Crystal, System, Functional, Remark, Result
the reaction Si3H8* → SiH3SiH2* + SiH3* on Si-terminated TaSi2(10-12) precovered with 15.7 F per nm², 1.53 nm² cell, rev-vdW-DF2, "this method missed its lab check on clean surfaces' barriers; the surface itself rearranges; the layer rearranges into a lower form than its reference; an adsorbed state may be short-lived; it may split as it lands; the layer has a lower arrangement that the search missed; counts from the reactant's rearranged layer; the search may have missed a lower arrangement of the layer; may include a further rebuilding of the surface; no saddle, and the path may rise further", "forward barrier on the proposed reaction coordinate, measured from the adsorbed reactant 2.59 eV"
cubic diamond (carbon), "substitutional aluminum neighboring substitutional tin (Al_C–Sn_C), in its lowest form at each charge", hybrid DFT (HSE06), -, "(+1/0) charge transition level above the VBM at -1.5% hydrostatic volume change 3.395 eV; (+1/0) charge transition level above the VBM at +1.5% hydrostatic volume change 3.248 eV; thermodynamic transition level +1/0 above the valence band edge for -2% biaxial strain on (001), in the most stable defect orientation 3.139 eV; thermodynamic transition level +1/0 above the valence band edge for +2% biaxial strain on (001), in the most stable defect orientation 2.781 eV; (+1/0) charge transition level above the VBM at -1% strain under uniaxial stress along [110], most favorable defect orientation 3.301 eV; (+1/0) charge transition level above the VBM at +1% strain under uniaxial stress along [110], most favorable defect orientation 3.307 eV"